With DFT (r2SCAN), we obtain for AgGa15As15I (0001) [P3m1] a γ_surf of 0.55 J/m2.